Calculated properties

1. Sr3ZnPtO6 (R-3c, no. 167), copper substitutional on zinc, on 1 of 4 sublattice sites: r2SCAN+D3(BJ) total spin magnetic moment of the cell 1 μB, largest atomic spin magnetic moment 0.631 μB